crystal & system & functional & remark & result \\
\hline
(0001)-oriented beta-Si$_{3}$N$_{4}$ with surface concentrations of 6.0 NH$_{2}$/nm2 and 6.0 NH/nm2 & reaction Ga-N-H* + SiH2Cl2 → Ga-N-SiH2Cl* + HCl (next cycle's ligand exchange; following N-H* + GaMe3 → N-GaMe2* + CH4 and then N-GaMe2* + NH3 → N-GaMe(NH2)* + CH4 and then N-GaMe(NH2)* + NH3 → N-Ga(NH2)2* + CH4; the grafted Ga is bonded to one N and one NH2 of the surface), simulation box cross-sectional area: 1.50 nm2 & r2SCAN+rVV10 & this method missed its lab check on barriers; a higher saddle may lie on the way & E$_{act}$ (adsorbed reactants → TS) 1.10 eV; TS energy relative to isolated reactants -0.32 eV; ΔE‡_rev (from an intermediate) 1.05 eV; overall barrier for reaction and desorption, taken as the largest uphill energy difference from any earlier to any later state 1.36 eV \\
adsorbate-free InP(110) & etch step CF3I(g) → CF3 (on 1 In) + I (on 1 P) (CF3I breaking its C-I bond), periodic surface cell, 1.47 nm² in area & rev-vdW-DF2//r2SCAN+rVV10 & not checked against measurements & E(TS) − E(adsorbed state) 0.85 eV; transition state energy with respect to the separated reactants 0.25 eV; reverse activation energy 0.87 eV \\
OH-terminated α-cristobalite SiO$_{2}$(101), 4.9 single SiOH/nm² & reaction O-WCl4* + N2H4 → O-WCl3(NHNH2)* + HCl (co-reactant's ligand exchange; following O-H* + WCl5 → O-WCl4* + HCl; the grafted W is bonded to one O and one OH of the surface), slab model with a 1.63 nm² lateral cell & HSE06-D3(BJ)//r2SCAN+rVV10 & r2SCAN+rVV10 missed its lab check on barriers; the saddle may be that of another motion & barrier height referenced to the adsorbed state 1.38 eV; E$_{TS}$ relative to separated reactants -0.42 eV \\
Si(100)-2×1 slab with the dangling bond of every dimer atom saturated by one H & reaction Si-H* + Zr(MeCp)2Me(OMe) → Si-Zr(MeCp)2(OMe)* + CH4 (ligand exchange on a hydrogen-ended surface), simulation box cross-sectional area: 1.18 nm2 & rev-vdW-DF2//r2SCAN+rVV10 & not checked against measurements; crowded by its periodic images & E$_{act}$ (adsorbed reactants → TS) 1.15 eV; TS energy relative to isolated reactants 0.47 eV; reverse activation energy relative to the adsorbed products 1.50 eV; overall barrier for reaction and desorption, taken as the largest uphill energy difference from any earlier to any later state 1.15 eV \\
bare Si0.5Ge0.5(100), with buckled dimers (p(2×2)) & etch step (*Ge)2(*SiF)GeF → the surface without it + GeF2(g) (GeF2 leaving, with its neighbour's F; once the site has reacted with 1 F2), 1.22 nm² cell & r2SCAN+rVV10 & this method missed its lab check on barriers; for the first to leave a perfect terrace; it's only for a move to another site; one random arrangement of the alloy; other bonds change too; the saddle covers only part of the step; the saddle may be that of another motion & energy barrier 3.70 eV; ΔE‡_rev (from an intermediate) 0.68 eV; overall reaction barrier, taken as the greatest climb from any state to a later one on the energy profile including desorption 4.68 eV \\
clean InAs(001)(2×4)-β2 & reaction Al(CH3)3(g) → Al(CH3)2* + CH3* (dissociative adsorption) at the two atoms of one dimer (bare As and bare As), upper dimer, 2.96 nm² supercell & RPBE//r2SCAN+rVV10 & r2SCAN+rVV10 missed its lab check on barriers & barrier height referenced to the adsorbed state 1.09 eV; E$_{TS}$ relative to separated reactants 1.14 eV; reverse activation energy 0.47 eV; effective energy barrier (largest climb from any state to any later state on the path) 1.14 eV \\
Ru(10$\bar{1}$0) with a terrace Cl coverage of 1.1 nm⁻² & etch step *RuO + *Cl → RuOCl(g) (the Ru is an adatom, and takes Cl from the terrace), periodic surface cell, 0.92 nm² in area & RPBE//r2SCAN+rVV10 & not checked against measurements; its electronic state is in doubt; r2SCAN+rVV10's magnetism here may be an artefact; the saddle may be that of another motion & activation barrier 0.41 eV; reverse activation energy from the adsorbed products 0.35 eV \\
hydroxylated monoclinic HfO$_{2}$($\bar{1}$11), with 2.3 terminal OH and 2.3 bridging OH per nm² & reaction O-H* + InCl3 → O-InCl2* + HCl (first ligand exchange), simulation box cross-sectional area: 1.31 nm2 & HSE06-D3(BJ)//r2SCAN+rVV10 & r2SCAN+rVV10 missed its lab check on barriers; no saddle was found & E$_{act}$ (adsorbed reactants → TS) 2.17 eV \\
hydroxylated α-Al2O3(0001), with 15.3 bridging OH per nm² & reaction O-H* + Al2Cl6 → O-Al2Cl5* + HCl (first ligand exchange), 1.37 nm² cell & RPBE//r2SCAN+rVV10 & r2SCAN+rVV10 missed its lab check on barriers; a barrierless path may exist; a higher saddle may lie on the way & E$_{act}$ (adsorbed reactants → TS) 1.06 eV; TS energy relative to isolated reactants -0.25 eV \\
GaAs(110) surface without adsorbates & reaction H2S(g) → SH* + H* (dissociative adsorption; SH goes to the Ga atom and H to the As atom) at two top atoms that face each other across a trough (bare Ga and bare As), slab model with a 1.35 nm² lateral cell & RPBE//r2SCAN+rVV10 & r2SCAN+rVV10 missed its lab check on barriers & barrier height referenced to the adsorbed state 0.31 eV; E$_{TS}$ relative to separated reactants 0.06 eV; reverse activation energy 0.13 eV \\
clean (110)-oriented GaP surface & reaction NH3(g) → NH2* + H* (dissociative adsorption; NH2 goes to the Ga atom and H to the P atom) at two bonded surface atoms (bare Ga and bare P), simulation box cross-sectional area: 1.25 nm2 & r2SCAN+rVV10 & this method missed its lab check on barriers & E$_{act}$ (adsorbed reactants → TS) 1.98 eV; TS energy relative to isolated reactants 0.52 eV; reverse activation energy 1.03 eV \\
bare Si(001)-2×1 surface & reaction Bi (second layer) + Si (top layer) → Bi (top layer) + Si (second layer) (direct exchange between the top two layers; the two bonded atoms swap places directly, with no adatom or vacancy to help), slab model with a 2.36 nm² lateral cell & RPBE//r2SCAN+rVV10 & not checked against measurements & E$_{a}$ from an intermediate 0.52 eV; back-reaction barrier (largest minimum-to-saddle climb) 1.80 eV \\
fluorinated wurtzite ZnO(0001) with 5.6 F per nm² in bridging sites & etch step *ZnF2 + *O + HF(g) + HF(g) → *ZnF2-F + *O-H + HF(g), where F is shared with Zn and Zn (HF splitting its H-F bond over ZnF2 and O, with a second HF as the proton's relay), simulation box with 1.08 nm² in-plane area & rev-vdW-DF2//r2SCAN+rVV10 & not checked against measurements; a barrierless path may exist; a higher saddle may lie on the way; the polar slab has an unscreened field; the saddle covers only a later part of the step & E$_{act}$ (adsorbed reactants → TS) 0.56 eV; TS energy relative to isolated reactants -1.13 eV \\
diamond(100)-(2×1), with one H on each dimer atom & etch step (*C)2(*CH)CH + CH3(g) → (*C)2(*CH)C• + CH4(g) (CH3• taking H), 1.01 nm² cell & rev-vdW-DF2//r2SCAN+rVV10 & r2SCAN+rVV10 missed its lab check on barriers; semilocal DFT tends to lower or remove radicals' barriers & E$_{act}$ (adsorbed reactants → TS) 0.30 eV; TS energy relative to isolated reactants 0.18 eV; reverse activation energy relative to the adsorbed products 0.46 eV \\
2×2 adatom structure of clean Ge(111) & reaction AsH2C(CH3)3(g) → AsHC(CH3)3* + H* (dissociative adsorption; AsHC(CH3)3 goes to the Ge rest atom and H to the Ge adatom) at an adatom and the nearest rest atom (bare Ge and bare Ge), slab model with a 1.66 nm² lateral cell & RPBE//r2SCAN+rVV10 & r2SCAN+rVV10 missed its lab check on barriers & barrier height referenced to the adsorbed state 0.17 eV; E$_{TS}$ relative to separated reactants 0.59 eV; reverse activation energy 0.75 eV; effective energy barrier (largest climb from any state to any later state on the path) 0.59 eV \\
bare GaN(10-10) & reaction TiCl4 → TiCl3* + Cl* (dissociative adsorption), simulation box cross-sectional area: 0.99 nm2 & r2SCAN+rVV10 & this method missed its lab check on barriers; a higher saddle may lie on the way; other bonds change too; the saddle covers only a later part of the step & activation energy measured from the first image of the path 0.05 eV; TS energy relative to isolated reactants -3.24 eV \\
clean GaSb(110) & reaction NH2N(CH3)2(g) → NH2* + N(CH3)2* (dissociative adsorption; NH2 goes to the Sb atom and N(CH3)2 to the Ga atom) at two bonded surface atoms (bare Ga and bare Sb), 1.58 nm² cell & r2SCAN+rVV10 & this method missed its lab check on barriers; its electronic state is in doubt & barrier height referenced to the adsorbed state 1.43 eV; E$_{TS}$ relative to separated reactants 0.08 eV; reverse activation energy 1.59 eV \\
hydroxylated β-Ga$_{2}$O$_{3}$(010) surface (5.8 terminal OH nm⁻², 5.8 bridging OH nm⁻²) & reaction O-H* + GaBr3 → O-GaBr2* + HBr (first ligand exchange), slab model with a 1.37 nm² lateral cell & RPBE//r2SCAN+rVV10 & r2SCAN+rVV10 missed its lab check on barriers; a lower path may exist; the saddle may be that of another motion & activation barrier, largest rise from a minimum to a saddle 0.75 eV; E$_{TS}$ relative to separated reactants 0.32 eV; backward barrier from an intermediate 0.76 eV \\
hydroxylated monoclinic ZrO$_{2}$($\bar{1}$11) with 2.3 terminal OH, 2.3 bridging OH and 2.3 H$_{2}$O per nm² & reaction O-H* + Ta(NMe2)5 → O-Ta(NMe2)4* + HNMe2 (first ligand exchange), slab model with a 1.33 nm² lateral cell & RPBE//r2SCAN+rVV10 & r2SCAN+rVV10 missed its lab check on barriers & barrier height referenced to the adsorbed state 1.14 eV; E$_{TS}$ relative to separated reactants 2.00 eV; reverse activation energy from the adsorbed products 0.75 eV \\
amorphous InGaZnO4 with 6.9 OH per nm² & reaction OH* + EtSH → SEt* + H2O (surface group's replacement), 1.16 nm² cell & rev-vdW-DF2//r2SCAN+rVV10 & not checked against measurements; one patch of a glass that a learned potential made & E$_{act}$ (adsorbed reactants → TS) 0.26 eV; TS energy relative to isolated reactants -0.42 eV; reverse activation energy relative to the adsorbed products 0.42 eV \\
bare Ir(111) facet & reaction TiCl4 → TiCl3* + Cl* (dissociative adsorption), slab model with a 1.02 nm² lateral cell & r2SCAN+rVV10 & this method missed its lab check on barriers; a lower path may exist & barrier height referenced to the adsorbed state 0.33 eV; E$_{TS}$ relative to separated reactants -2.03 eV; reverse activation energy 0.17 eV \\
a-Ta$_{2}$O$_{5}$ with 4.7 OH/nm² & reaction O-H* + O-AlMe(OiPr)* → (O)2Al(OiPr)* + CH4 (later ligand exchange; following O-H* + AlMe2(OiPr) → O-AlMe(OiPr)* + CH4; the grafted Al is bonded to one O and one OH of the surface), slab model with a 1.27 nm² lateral cell & r2SCAN+rVV10 & this method missed its lab check on barriers; may be largely strain; one patch of a glass that a learned potential made & activation barrier 0.86 eV; reverse activation energy from the adsorbed products 1.40 eV \\
H$_{12}$Si$_{108}$ model of a-Si:H with 10% H & reaction Si-Si + H2S → Si-SH + H-Si of one molecule with one Si-Si bond, at the bond site of the lowest-energy saddle point identified & r2SCAN+rVV10 & barely checked against measurements; a learned potential made the glass; probably about 0.2 eV too low, to judge by coupled cluster on molecules & activation energy relative to the molecule's lowest-energy state next to the bond 0.76 eV \\
AlN(10$\bar{1}$0) surface without adsorbates & reaction GaCl3(g) → GaCl2* + Cl* (dissociative adsorption; GaCl2 goes to the N atom and Cl to the Al atom) at two top atoms that face each other across a trough (bare Al and bare N), slab model with a 1.23 nm² lateral cell & ωB97M-V//r2SCAN+rVV10 & r2SCAN+rVV10 missed its lab check on barriers; other bonds change too & barrier height referenced to the adsorbed state 0.18 eV; E$_{TS}$ relative to separated reactants -3.82 eV; reverse activation energy 0.05 eV \\